Within HSE06, a defect pair of an O-site vacancy and an O-site vacancy (VO–VO) in monoclinic ZrO2 (charge -1, spin 1/2, on the O site with 4 Zr at a mean 2.21 Å and the O site with 4 Zr at a mean 2.21 Å, about Ci symmetry, nucleus: Zr with 6 O at 2.05 to 2.26 Å, 3.46 Å from the atom with the most spin, mean of 2 alike) (remark: not checked against measurements) is found to have an e²qQ/h (⁹¹Zr) of -37.8 MHz and a quadrupolar asymmetry parameter ηQ of 0.15.